Calculated properties

r²SCAN gives a Ga atom (bonded to 4 O; 3.98 Å from the defect) at an O vacancy holding one H (charge -1; as H on metal; the missing O was bonded to 3 In and 1 Ga; nearest metals Ga at 1.9 Å, In at 2.6 Å, In at 2.7 Å, In at 3.1 Å and Ga at 3.2 Å) in low-density amorphous structure of InGaZnO₄ at 5.53 grams per cubic centimetre (remark: not checked against measurements; a learned potential made the glass; metals trap two of the electrons, and in HSE06 such forms are almost never as stable as charge +1; includes a lasting rearrangement of the glass; without the cell's charged background, about 0.2 eV higher per unit of positive charge; with the core hole its sign may differ) a Ga 1s binding energy shift in the initial-state approximation, relative to the Ga mean in the pristine film of 0.18 eV and a Ga 1s binding energy shift in the initial-state approximation, relative to the same atom without the defect of 0.09 eV.